We ran DFT-HSE06 on ZnAgCuSiS₄ (Pc, monoclinic) and found that its mixing enthalpy with respect to Pmn21 Cu₂ZnSiS₄ and Pmn21 Ag₂ZnSiS₄ is 7.844 meV per atom.